Computed values

With r2SCAN, we obtain for the (110) surface of Lu2Si2O7 in C2/m (15.9 Å film) (remark: doubtful: it includes the strain energy of another functional's geometry) a surface energy of 1.17 J/m2.

With SevenNet-l3i5 (machine-learned potential), we obtain for the InGaO3(0001) surface in R-3 (t_film = 14.3 Å) a surface energy of 0.98 J/m2.